Q: What does r²SCAN+rVV10 give for polar orthorhombic (Pca21) ZrO2 with Ca on 3.12% of the cation sites and compensating vacancies on 1.56% of the O sites ((001) film at 0% biaxial strain, one quasi-random Zr31CaO63 cell, uniform polarization reversal with the polar and spacer layers swapping roles) (remark: not checked against measurements)?
A: The ferroelectric switching barrier is 41.9 meV per formula unit, the reaction energy of polarization switching, E_final − E_initial, without dopant rearrangement is 18.2 meV per formula unit and the spontaneous polarisation along c, taken as half the switched charge is 49.1 μC cm⁻².

Task: estimate the DFT-PBEsol result for orthorhombic Pca2_1 ZrO2 with La and Ti on 6.25% and 3.12% of the cation sites and compensating V_O on 1.56% of the O sites (stress-free, one quasi-random Zr29La2TiO63 cell, uniform polarization reversal with the polar and spacer layers swapping roles) (remark: not checked against measurements).
Answer: ferroelectric switching barrier 22.9 meV per formula unit, reaction energy of polarization switching, E_final − E_initial, without dopant rearrangement 0.1 meV per formula unit and spontaneous polarisation along c, taken as half the switched charge 47.6 μC cm⁻²